Compound	Space group	Case	Method	CQ(⁶⁹Ga) [MHz]	Voronoi spin population of the atom [electrons]
wurtzite GaN	P63mc, hexagonal	Li(Ga), charge -1, spin 1/2, about C3v symmetry, nucleus: Ga with 4 N at 1.94 to 1.95 Å, 4.37 Å from the atom with the most spin, mean of 6 alike	PBEsol on HSE06 geometries	2.38	0.001